First-principles data

Calculations on the SiF(CH$_{3}$)$_{3}$ adsorbate on Mo(110) with rev-vdW-DF2 yield a vibrational zero-point energy change accompanying adsorption of 0.01 eV, a q$_{Bader}$(ads) of -0.07 e, a ΔΦ$_{ads}$ at an area of 1.12 nm² per adsorbate of -0.96 eV and an ω$_{max}$ of the adsorbate (harmonic) of 3024 cm^-1.
Calculations on a Zn atom (bonded to 4 O; 3.10 Å from the defect) at interstitial H (charge -1; as a hydroxyl; nearest metals Ga at 2.5 Å, In at 2.7 Å, Ga at 2.8 Å, In at 3.0 Å and Zn at 3.1 Å) in amorphous In-Ga-Zn-O (In:Ga:Zn = 1:1:2) with LAK on r2SCAN geometries (remark: such values missed their lab check; a learned potential made the glass; the structure isn't a minimum in HSE06; metals trap two of the electrons, and in HSE06 such forms are almost never as stable as charge +1; includes a lasting rearrangement of the glass) yield a ⁶⁷Zn quadrupole coupling C_Q (eQV_zz/h) of 35.3 MHz.
With rev-vdW-DF2, we obtain for the reaction Ti(HN(CH3)2)(NH2)(Cp)* → Ti(NH2)(Cp)* + HN(CH3)2* on N/Ti-terminated TiN(100) a Ti-N separation at the saddle point for the dissociating bond of 3.20 Å, a ν‡ (magnitude of the imaginary frequency, fixed slab) of 67 cm^-1, a q$_{ads}$(TS), net Bader charge of 0.15 e and a ZPE correction to the forward barrier of -0.06 eV.
Calculations on rock salt AlN with Ca on 16.7% of the cation sites and Hf on 16.7% of the cation sites (stress-free, one quasi-random Al32Ca8Hf8N48 cell) with HSE06 on r2SCAN+rVV10 geometries (remark: not checked against measurements) yield a VBM relative to wurtzite, aligned at the anions of 0.09 eV and a CBM relative to wurtzite CBM (aligned at the anions) of -0.10 eV.